Simulation summary

We ran HSE on Sn₂SiC (No. 8) and found that its density of states within about 0.4 eV of the Fermi level is 0.083 states/eV per atom. When SiGe3 (Imm2) is calculated with r²SCAN, the formation energy is 0.02 eV per atom. When PtNiSi (No. 156) (+3.6% uniaxial strain along [1-100], other dimensions held) is calculated with r²SCAN, the electron-phonon coupling constant λ is 0.251 and the electrons' mean free path at 300 K is 11.82 nm. We ran GGA-PBEsol on TiRh₂ (No. 65) (+1% biaxial strain in the (001) plane) and found that its lowest optical phonon at the zone centre (negative if imaginary) is 108.4 cm⁻¹. We ran mBEEF on LaZr₂Ir₂ (No. 139) (at 3 GPa) and found that its volume is 21.8 Å³ per atom. When Ti2GaB6 (R-3m) is calculated with SCAN (remark: doubtful: it includes the strain energy of another functional's geometry), the formation energy is -0.50 eV per atom. We ran r²SCAN on TiMo₅ (No. 2) and found that its density of states within about 0.4 eV of the Fermi level is 0.563 states/eV per atom. When NaAlSnTeSe₃ (No. 1) is calculated with r²SCAN (remark: without LO-TO splitting), the highest zone-center phonon is 376 cm⁻¹. We ran GGA-PBEsol on Hf₂TiSiO₈ (No. 119) and found that its mean lattice thermal conductivity at 300 K is 5.448 W/(m K), its lattice thermal conductivity across the c axis at 300 K is 5.378 W/(m K), its lattice thermal conductivity along the c axis at 300 K is 5.588 W/(m K) and its mean lattice thermal conductivity at 300 K with a single isotope of each element is 5.461 W/(m K). We ran LDA (VWN) on NbNi3 (Pmmn) (-0.8% biaxial strain in the (010) plane) and found that its density of states within about 0.2 eV of the Fermi level is 0.655 states/eV per atom. When K2BeO2 (I4/mmm) is calculated with MACE-MPA-0 (machine-learned potential), the volume is 18.6 Å³ per atom. We ran GGA-PBEsol on In₃GaAlAs₅ (No. 44) (remark: doubtful: the gap is so narrow that the bands may be crossed or inverted) and found that its calculated band gap is 0.08 eV. When Zn5S2Se3 (R3m) is calculated with GGA-PBEsol (remark: without LO-TO splitting), the highest zone-center phonon is 327 cm⁻¹. When CaSrAgGa (No. 216) is calculated with MS2, the formation energy is -0.25 eV per atom. When HfTe₂ (No. 186) (on the lattice of TiTe2) is calculated with HSE, the density of states within about 0.2 eV of the Fermi level is 0.259 states/eV per atom. When Sb₂Se₂Te (No. 160) is calculated with SevenNet-l3i5+D3(BJ) (machine-learned potential) (remark: without LO-TO splitting), the highest zone-center phonon is 192 cm⁻¹. When VCu (No. 129) (at 16 GPa) is calculated with r2SCAN+SOC, the calculated band gap is 0.00 eV. We ran PBEsol+D3(BJ) on CaSnN₂ (No. 122) (remark: doubtful: it relaxed to a cell whose proportions differ from the given one's by over 8%) and found that its hole mass (harmonic mean over directions) is 0.593 m_e. We ran GGA-PBEsol on Sc₆O (No. 162) (-4.5% uniaxial strain along [0001], other dimensions held) and found that its calculated band gap is 0.00 eV. We ran HSE on CaLaSe₂ (No. 123) and found that its density of states within about 0.2 eV of the Fermi level is 0.258 states/eV per atom and its mean Fermi velocity is 9.498 10⁵ m/s. We ran PET-OMat-S (machine-learned potential) on Sc₂HfTe₄ (No. 65) and found that its lowest optical phonon at the zone centre (negative if imaginary) is 42.91 cm⁻¹. When Sr₄NBiO (No. 107) is calculated with r²SCAN, the hole mass (harmonic mean over directions) is 0.375 m_e. When Co₃NiFe₄ (No. 229) is calculated with r²SCAN, the volume is 11.4 Å³ per atom. We ran DFT-LDA on AuInTe₄ (No. 12) (+1.5% biaxial strain in the (001) plane) and found that its density of states within about 0.2 eV of the Fermi level is 0.554 states/eV per atom. We ran PET-MAD-S 1.6 (machine-learned potential) on AlB2-type TaB₂ and found that its formation energy is -0.70 eV per atom. In the lab, it shows a formation enthalpy of -209.2 kJ/mol (hexagonal, 298 K). When In2BNP2 (Cm) is calculated with r²SCAN, the formation energy is -0.17 eV per atom. We ran GGA-PBEsol on LaCaCu₂Ga₂ (No. 164) and found that its formation energy is -0.37 eV per atom. When double perovskite MgLa₂GeO₆ (+1% uniaxial strain along [11-20]) is calculated with r²SCAN, the lattice constant c is 13.38 Å, the density is 6.635 g/cm³, the mean distance to the nearest neighbour is 2.017 Å, the longest distance from O to its first shell of neighbours is 2.051 Å and the mean transverse strain is -0.287 %. We ran GGA-PBEsol on Na₃Ba₃AsSb₂ (No. 189) and found that its bulk modulus is 30 GPa. We ran WC on MgCd₂HgSe₄ (No. 38) (remark: doubtful: it includes the strain energy of another functional's geometry) and found that its formation energy is -0.64 eV per atom. When Cr3B4 (Immm) is calculated with SevenNet-l3i5 (machine-learned potential) (remark: without LO-TO splitting), the highest zone-center phonon is 911 cm⁻¹. When Al₄P₂AsSb (No. 156) (on the lattice of Ga4P2AsSb) is calculated with HSE, the calculated band gap is 1.09 eV.